DFT (r2SCAN) gives LiSmEu2O4 (space group No. 62) a mean phonon frequency of 270 cm-1, a Debye temperature of the mean phonon frequency of 518 K, a widest phonon gap of 83 cm-1, a zero point energy of 50.2 meV/atom and an isochoric specific heat at 298 K of 0.322 J/(g K). r2SCAN+U predicts that BaCaCrF7 (space group No. 13) has a mean phonon frequency (Ba) of 94 cm-1, a mean phonon frequency (Ca) of 228 cm-1, a mean phonon frequency (Cr) of 348 cm-1 and a mean phonon frequency (F) of 287 cm-1. DFT (r2SCAN) predicts that FeAsP (space group No. 31) has a mean phonon frequency (Fe) of 289 cm-1, a mean phonon frequency (As) of 212 cm-1 and a mean phonon frequency (P) of 343 cm-1. DFT (r2SCAN) predicts that Y2O(CN2)2 (space group No. 15) has a mean phonon frequency (Y) of 172 cm-1, a mean phonon frequency (C) of 878 cm-1, a mean phonon frequency (O) of 408 cm-1 and a mean phonon frequency (N) of 585 cm-1. DFT (r2SCAN) predicts that La6MgGe2S14 (space group No. 143) has a mean phonon frequency (La) of 108 cm-1, a mean phonon frequency (Mg) of 229 cm-1, a mean phonon frequency (Ge) of 213 cm-1 and a mean phonon frequency (S) of 228 cm-1. r2SCAN+U gives CoGeF6 (space group No. 148) a mean phonon frequency (Co) of 215 cm-1, a mean phonon frequency (Ge) of 316 cm-1 and a mean phonon frequency (F) of 338 cm-1. DFT (r2SCAN) gives double perovskite Sr2YNbO6 a mean phonon frequency (Sr) of 128 cm-1, a mean phonon frequency (Y) of 204 cm-1, a mean phonon frequency (Nb) of 250 cm-1 and a mean phonon frequency (O) of 382 cm-1. DFT (r2SCAN) gives tetragonal BaNi2As2 (space group No. 139) a mean phonon frequency (Ba) of 81 cm-1, a mean phonon frequency (Ni) of 156 cm-1 and a mean phonon frequency (As) of 158 cm-1.